Crystal & Space group & Case & Method & Remark & Result \\
\hline
HfSiO4 & I41/amd & Au substituting for Si, 1 in 6 & SCAN & - & total magnetization of the cell 1 μB; maximum site-projected spin moment 0.325 μB \\
zinc-blende ZnSe & F-43m & Ni substituting for Zn, 25% Ni & LDA+U & - & total magnetization of the cell 1.952 μB; maximum site-projected spin moment 1.171 μB \\
Ag3NbS2Se2 & Cmm2 & Mo substituting for Nb, 1 in 4 & BLYP & - & total magnetization of the cell 1 μB; maximum site-projected spin moment 0.720 μB \\
KBaSb & P31m & neutral barium vacancy, 27-atom cell & DD-r2SCANH & doubtful & total magnetization of the cell 2 μB \\